Q: What does optB86b-vdW on r²SCAN geometries give for vacancy-assisted Mg migration in cubic IrAl (space group Pm$\bar{3}$m, #221) (on Al's site, paired with a vacancy of Al) (remark: not checked against measurements)?
A: The E$_{b}$(solute–vacancy), with E$_{b}$ > 0 for attraction is -0.12 eV.

Task: estimate the DFT-r2SCAN result for interstitial Au in α-Ga2O3 (space group R-3c) (remark: the guest may have taken a host atom's site).
Answer: Bader charge on Au for defect charge state q = +5 1.73 e, Bader charge on Au for defect charge state q = +4 1.49 e and Bader charge on Au for defect charge state q = +2 0.92 e

Task: estimate the DFT-PBEsol result for cubic lithium fluoride (space group Fm$\bar{3}$m, #225) (in tension along [110], other stresses relaxed) (remark: past the first instability in r2SCAN).
Answer: Cauchy stress at 30% tensile strain 12.9 GPa and Cauchy stress at 32.5% tensile strain 12.7 GPa

Q: What does LAK on r²SCAN geometries give for an O atom (bonded to 2 In and 2 Ga at 1.84 to 2.51 Å) in a-InGaZnO (In:Ga:Zn = 3:2:1) (defect-free, quenched sample 4) (remark: such values missed their lab check; a learned potential made the glass; the sign means little, as η is near 1)?
A: The C_Q(¹⁷O) is 3.07 MHz.

Q: What does B3LYP-D4/C-PCM give for the second intermediate in the aqueous cleavage of the Si-N bond of SiF3-N(CH3)SiH3 (a cluster model of SiCN) by H3PO4 (3 further explicit waters, etchant at 1 mol/L, associative path; at this point: adduct)?
A: The r(Si–N_leaving) is 1.947 angstrom, the interatomic distance between Si and O in the new bond is 1.652 angstrom and the angle subtended at the central atom by the added group and the leaving group is 91 °.

Task: estimate the r²SCAN on HSE06 geometries result for a Ca substitutional on Al in sapphire (aluminum oxide) (charge +2, spin 3/2, about C3 symmetry, nucleus: Ca with 6 O at 2.16 to 2.27 Å, part of the defect, 4.12 Å from the atom with the most spin) (remark: the ground state is unsure).
Answer: C$_{Q}$(⁴³Ca) -1.66 MHz and net unpaired spin inside the atomic Voronoi polyhedron 0.038 electrons

Task: estimate the optB88-vdW//rev-vdW-DF2 result for the reaction SiH4* → SiH3* + H* on Mo(321) precovered with 1.8 acac per nm² (1.67 nm² cell, acac: acetylacetonate) (remark: the same calculation in rev-vdW-DF2 missed its lab check on clean surfaces' barriers; the layer has a lower arrangement that the search missed; the clean surface's value is doubtful; the clean surface's cell may differ in width).
Answer: transition-state destabilisation relative to the clean surface, both energies referenced to the gas (positive = less stable) 0.52 eV

Task: estimate the r²SCAN+rVV10 result for the reaction Ga(NH3)* + NH3(g) → Ga(NH3)2* at a top Ga atom (originally bonded to 5 F) on amorphous GaF3 (1.39 nm² cell) (remark: not checked against measurements; one site of one small amorphous model).
Answer: ΔE$_{uptake}$ of the ligand -1.91 eV

Q: What does rev-vdW-DF2 give for the reaction Ir(EtCp)(chd)* → Ir(cyclo[C(CHCH3)CHCHCHCH])(chd)* + H* on Ir(211) precovered with 7.7 O per nm² (1.82 nm² cell, chd: 1,3-cyclohexadiene) (remark: DFT didn't follow the whole path)?
A: The zero-point energy correction to the forward activation energy is -0.06 eV.

Q: What does r²SCAN+rVV10 give for the reaction Si-O + HCl → Si-Cl + H-O of one molecule with one Si-O bond in vitreous HfSiO$_{4}$ (at one 1.65 Å bond picked as typical, with the attacked Si bonded to 4 O, and the leaving O to 1 Si and 2 Hf at angles of 125° and 137° to the bond) (remark: a learned potential made the glass; other bonds change too)?
A: The ZPE correction to the reaction energy (from the gas-phase molecule and pristine glass) is 0.14 eV.

Task: estimate the DFT-HSE06 result for a defect pair of a Mo substitutional on In and an Al substitutional on In in bixbyite indium(III) oxide (space group Ia$\bar{3}$, #206) (in its lowest form at each charge) (remark: the supercell may bias an open shell's anisotropy; not checked against measurements).
Answer: min. slope of formation energy vs. (001) biaxial tensile strain across orientational variants of the defect, q = +1, E$_{F}$ = VBM 162 meV/%, (dE_f/dε_∥)_max over orientations, (001) biaxial strain, tension positive, q = +1, E$_{F}$ = E$_{VBM}$ 185 meV/%, strain derivative of the defect formation energy for uniaxial stress along [110] (tensile strain positive), charge state +1, E$_{F}$ at the VBM, minimum over defect orientations 41 meV/% and strain coefficient of the formation energy (tension positive) for uniaxial loading along [110] with free lateral relaxation, most positive over orientations, charge +1, Fermi level at E$_{V}$ 82 meV/%

Task: estimate the HISS result for a defect pair of a Zn substitutional and an In substitutional in diamond cubic silicon (net spin 1 μB at charge 0 and 0 μB at charge -1).
Answer: mass-weighted displacement ΔQ between charge states 0 and -1 1.18 amu^½ Å and ΔR$_{max}$ between charge states 0 and -1 0.07 angstrom

Q: What does DFT-r2SCAN give for tetragonal titanium dioxide (space group P4$_{2}$/mnm, #136) (rutile-type structure, in tension along [100], other stresses relaxed) (remark: past the first instability in r2SCAN)?
A: The interatomic distance of the most elongated Ti-O neighbor pair at 17.5% strain in tension is 2.157 angstrom, the interatomic distance of the most elongated Ti-O neighbor pair at 20% strain in tension is 2.196 angstrom, the interatomic distance of the most elongated Ti-O neighbor pair at 22.5% strain in tension is 2.236 angstrom, the interatomic distance of the most elongated Ti-O neighbor pair at 25% strain in tension is 2.281 angstrom, the interatomic distance of the most elongated Ti-O neighbor pair at 27.5% strain in tension is 2.325 angstrom and the interatomic distance of the most elongated Ti-O neighbor pair at 30% strain in tension is 2.372 angstrom.

Q: What does DFT-r2SCAN give for a Ga atom (bonded to 4 O; 2.36 Å from the defect) at interstitial H (charge -1; as a hydroxyl; nearest metals Zn at 2.3 Å, Ga at 2.4 Å, Ga at 2.5 Å, Ga at 2.7 Å and Ga at 2.8 Å) in amorphous Ga-Zn oxide (Ga:Zn = 2:1) (remark: such values missed their lab check; a learned potential made the glass; metals trap two of the electrons; includes a lasting rearrangement of the glass)?
A: The ⁷¹Ga quadrupole coupling constant (C_Q) is -28.9 MHz and the quadrupolar asymmetry is 0.16.

Q: What does r²SCAN molecular dynamics give for the recoil ejection of SiO from the surface of Si$_{0.5}$Ge$_{0.5}$(100)-(2×1) with one H on each dimer atom, then O added at 6.5 per nm² (kick along the outward normal to the group SiO as a whole with ligands that it shared with its neighbours, which has 2 Si-Si, 1 Si-Ge and 1 O-Si bonds to the surface and whose Si lies 3.56 Å below the highest atom, 1.22 nm² cell at 0 K, one trajectory after a recoil of 11.18 eV)?
A: The maximum pull-back force F$_{max}$(SiO) is 6.12 eV/Å, the SiO height relative to its initial position at maximum force is 0.87 angstrom, the polar emission angle of SiO on clearing the surface is 8 °, the E$_{trans}$,∥(SiO) on clearing the surface is 0.02 eV, the internal kinetic energy of SiO at the moment of escape is 0.07 eV and the slab kinetic energy at the moment of SiO escape is 2.04 eV.

Q: What does DD-r²SCAN give for a defect pair of a Sb substitutional on Sn and an Al substitutional on Sn in rutile tin dioxide (space group P4$_{2}$/mnm, #136) (in its lowest form at each charge) (remark: not checked against measurements)?
A: The relaxation volume ΔV$_{rel}$ of the 0 charge state is -10.3 Å³, the slope of the defect formation energy versus biaxial strain in the (001) plane (tensile positive) for charge state 0 is 134 meV/% and the strain derivative of the defect formation energy under uniaxial tension along [100], charge state 0 is 27 meV/%.

Q: What does PBEsol on r²SCAN geometries give for interstitial Ni in hexagonal titanium (space group P6$_{3}$/mmc, #194) (remark: not checked against measurements)?
A: The E$_{sol}$(Ni) vs. bulk Ni is 1.12 eV.

Task: estimate the DFT-r2SCAN result for complex of one oxygen vacancy and 2 hydrogen atoms near the a-Al$_{2}$O$_{3}$/a-SiO$_{2}$ interface (2.6 Å into the amorphous Al2O3 from interface 1) (remark: one site in one model; not checked against measurements).
Answer: energy gained by binding 2 separate interstitial H atoms from 2.1 Å into a-Al$_{2}$O$_{3}$ (positive if bound), E$_{F}$ at the bottom of the a-Al$_{2}$O$_{3}$ conduction band 0.02 eV

Task: estimate the r²SCAN ΔSCF on r²SCAN+rVV10 geometries result for a C atom (in C12H9Co2O6; bonded to 3 H and C; one of 3 alike) of reacted dicobalt hexacarbonyl tert-butylacetylene (split into C12H9Co2O6 (on Pt) and H (on Pt)) on bare Pt(111) (coverage 0.94 per nm²) (remark: not checked against measurements; other products may be lower; a charge-transfer final state, so the main line may lie higher).
Answer: core-level C 1s binding-energy shift (relative to C bonded to 3 H and C in gaseous CCTBA, after adding the adsorbate-free surface's work function) -1.02 eV and final-state (screening) part of the C 1s shift (relative to C bonded to 3 H and C in gaseous CCTBA, after adding the adsorbate-free surface's work function) -1.55 eV

Task: estimate the ωB97X-D3(BJ) result for the entrance-channel complex of the gas-phase Ga(C$_{2}$H$_{5}$)$_{3}$ + F → Ga(CH$_{3}$CH)(C$_{2}$H$_{5}$)$_{2}$ + HF abstraction (doublet).
Answer: entropy with respect to the infinitely separated reactants (298 K, 1 bar) -103.1 J/(mol K), Ga···F separation in the additional bonding contact between the reactants 1.80 angstrom, Ga-F Mayer bond order (extra bond between the reactants) 0.89, Hirshfeld charge of the first reactant fragment 0.36 e and net spin population on the first reactant fragment 0.98

Task: estimate the RPBE//rev-vdW-DF2 result for the reaction Al(iPr-amd)(CH3)* → Al(CH3)* + iPr-amd* on Al/Cu-terminated θ-CuAl2(101) (iPr-amd: N,N'-diisopropylacetamidinate) (remark: the surface itself rearranges).
Answer: intrinsic activation energy of the surface step, from the adsorbed reactant 1.46 eV

Q: What does r²SCAN+rVV10 + harmonic transition-state theory on rescaled rev-vdW-DF2 geometries and vibrations give for outward migration of atomic carbon at the aluminum-terminated (110) surface of Al$_{3}$Ta (1.4 C atoms/nm², from its most stable site 2.15 to 5 Å deep to that up to 2.15 Å deep) (remark: not checked against measurements; a whole plane shifted sideways, so it may depend on the slab's size; a lower route may have been missed)?
A: The decadic logarithm of the 200 °C rate coefficient in s⁻¹ is -11.3, the decadic logarithm of the 300 °C rate coefficient in s⁻¹ is -7.0 and the decadic logarithm of the 400 °C rate coefficient in s⁻¹ is -4.0.

Task: estimate the r²SCAN+rVV10 result for a loss peak (mostly the O-H stretch of weakly hydrogen-bonded OH bonded to Si) in the infrared difference spectrum (after less before, reacting groups only, field normal to the surface, 20 cm-1 line width) of the step O-SiMe3* + SiH2(NEt2)2 → O-SiH2(NEt2)* + SiMe3(NEt2) (earlier: SiMe3(NMe2) binds at O-H and loses NMe2 as HNMe2) on α-cristobalite SiO2(101) with 4.9 single silanols per nm² (1.6 nm² cell) (remark: such values missed their lab check in r2SCAN+rVV10; the product may have lower forms).
Answer: harmonic vibrational frequency 3695 1/cm

Task: estimate the optB88-vdW//rev-vdW-DF2 result for Ni(CH2CHCH2)Cp adsorbed on Al/Ni-terminated NiAl(110) precovered with 22.4 Ni per nm² (0.94 nm² cell) (remark: the same calculation in rev-vdW-DF2 missed its lab check on clean surfaces; it binds differently on the clean surface).
Answer: change in adsorption energy relative to the clean surface (positive = weaker binding) -2.63 eV

Q: What does ωB97M-V/SMD//B3LYP-D4 give for the rupture of the Si–N linkage upon H$_{2}$PO$_{4}$⁻ attack on Si(NH$_{2}$)$_{2}$F–NHSiH$_{3}$ (a molecular model of silicon nitride) in aqueous media (3 further explicit waters, etchant at 1 mol/L, associative path) (remark: this method missed its lab check; no saddle was found, so a constrained structure stands in for it)?
A: The ΔE$_{el}$ of the Si–N bond-breaking transition state TS3 vs. separated reactants is -38.5 kJ/mol.

Q: What does r²SCAN ΔSCF on r²SCAN+rVV10 geometries give for an O atom (in C5H7O2; bonded to C, and to 2 La of the surface) of reacted acetylacetone (enol) (split into C5H7O2 (on La) and H (on O)) on bare hexagonal La2O3(0001) (coverage 0.83 per nm²) (remark: not checked against measurements; other products may be lower; a little less sure, as it converged slowly)?
A: The O 1s XPS chemical shift from O bound to C in gas-phase acetylacetone (Hacac) is -1.07 eV and the ΔBE_fs(O 1s) relative to O bonded to C in gas-phase Hacac is -1.42 eV.

Q: What does DFT-r2SCAN give for interstitial-type O defect near the boundary of non-crystalline HfO$_{2}$ on non-crystalline In$_{3}$GaZn$_{2}$O$_{8}$ (4.3 Å into the amorphous In3GaZn2O8 from interface 2, bonded to 2 In + 2 Zn at charge +2, bonded to 3 In + 1 Zn at charge -2) (remark: one site in one model; the defect moves or rebonds away from this site; its depth differs with its charge; the same calculation in HSE06 missed its lab check)?
A: The effective correlation energy U_eff at charge state +1 is 0.39 eV.

Task: estimate the DFT-r2SCAN result for a metal with a share of the trapped electrons at an O vacancy holding one H (charge -1; with two electrons trapped on metals) in a-InGaZnO (In:Ga:Zn = 2:1:1) (remark: such values missed their lab check; a learned potential made the glass; most sites may ionize in a larger cell; some sites aren't minima in HSE06; some sites include a lasting rearrangement of the glass; most sites are probably less stable than at charge +1).
Answer: magnitude of the ⁶⁷Zn quadrupole coupling constant C_Q, averaged over 5 sites where the metal is Zn 26.5 MHz, 5-site minimum of the magnitude of C_Q = eQV_zz/h for Zn-67 where the atom in question is Zn 17.2 MHz, ⁶⁷Zn C_Q magnitude (max of 5 Zn sites) 42.1 MHz, 1σ variation over 5 Zn sites in the unsigned ⁶⁷Zn NMR quadrupolar coupling C_Q 9.5 MHz, mean absolute ⁷¹Ga NQCC (C_Q) across 21 sites where that atom is Ga 21.1 MHz and ⁷¹Ga QCC magnitude (C_Q), min. of 21 sites where the metal is Ga 8.4 MHz

Task: estimate the DFT-PBEsol result for a kink in the step along [1-11] on the (110) surface of W (space group Im-3m) (unreconstructed, from the vicinal (13 11 -4) surface with kinks 9.1 Å apart and terraces 9.3 Å wide, mean over the W atoms with 8 neighbours within 3.28 Å).
Answer: outward displacement from the bulk position normal to the vicinal surface -0.18 angstrom, average bond length change relative to bulk -2.9 % and occupied d-band center relative to the Fermi level -2.29 eV

Task: estimate the CCSD(T)//ωB97X-D3(BJ) result for the gas-phase insertion SiH2Cl2 + GeH2 → GeH2ClSiH2Cl.
Answer: molar reaction enthalpy Δ$_{r}$H at T = 298 K -146.5 kJ/mol

Task: estimate the PBEsol ΔSCF on r²SCAN+rVV10 geometries result for a surface Hf atom (bonded to 6 O and H; 1.4 Å below the adsorbate-free surface's top heavy atom; one of 3 alike) beside intact adsorbed Si2H6 on bare monoclinic-phase HfO$_{2}$ ($\bar{1}$11) substrate (coverage 0.76 per nm²) (remark: its lab check passed, but had no case like this; at best metastable, as a reacted form is lower; less sure for a transition metal in a compound).
Answer: ΔBE(Hf 4f7/2) vs. the substrate peak -0.01 eV

Q: What does DFT-HSE06 give for a defect pair of an Y substitutional on Hf and an Al substitutional on Hf in ordered Hf$_{0.5}$Zr$_{0.5}$O$_{2}$ (space group Pc, #7) (polar orthorhombic phase, Hf and Zr in alternate (001) planes, charge -1, spin 1/2, about C1 symmetry, nucleus: O with 1 Zr at 2.06 Å, 1 Hf at 2.10 Å and 1 Y at 2.14 Å, 2.92 Å from the atom with the most spin) (remark: this charge is never the stable one)?
A: The integrated p spin density inside the atomic PAW sphere is 0.017 electrons.